DFT results

| crystal | symmetry | method | shear modulus G [GPa] | Young's modulus E [GPa] | measured |
|---|---|---|---|---|---|
| LiIn | Fd-3m, cubic | r²SCAN | 20 | 51 | - |
| Li2Ga7 | Cm, monoclinic | r2SCAN+rVV10 | 45 | 107 | - |
| La7Ta3W4O30 | R3 | r2SCAN+rVV10 | 61 | 156 | - |
| Co3Ru4 | R-3m, rhombohedral | r²SCAN | 137 | 351 | - |
| Gd15Bi16InO48 | R3, rhombohedral | r²SCAN | 36 | 94 | - |
| NaLaSb | P6_3/mmc, hexagonal | r²SCAN | 14 | 39 | - |
| diopside (CaMgSi2O6) | C2/c | r²SCAN | 74 | 182 | shear modulus 67 GPa (Ca-pyroxene), Young's modulus 165 GPa (diopside, polycrystal, quasi-isotropic average) |
| WSi | P4/nmm, tetragonal | r²SCAN | 181 | 440 | - |
| Ru2Sn3 | I-42m, tetragonal | r²SCAN | 41 | 109 | - |
| LaMoN3 | C2/c | r²SCAN | 38 | 100 | - |
| KCu2S3 | Cmcm | r²SCAN | 12 | 33 | - |
| KBaVO4 | Pnma | r2SCAN+rVV10 | 20 | 54 | - |
| CuHg2GaS4 | I-4, tetragonal | r²SCAN | 24 | 65 | - |
| Hf14ZrOsO32 | P1, triclinic | r²SCAN | 103 | 266 | - |
| Hf14ZrMoO32 | P1 | r²SCAN | 103 | 265 | - |
| Ag5Sn2 | C2/c, monoclinic | r²SCAN | 19 | 53 | - |